Formula	Symmetry	System	Method	Mean electron mass [electron masses]
ordered Ga0.25Al0.75N	P-4m2	-	PBEsol+D3(BJ)	0.37
nitratine (NaNO3)	R-3c	+1% uniaxial strain along [11-20], other dimensions held	DFT (PBE)	2.42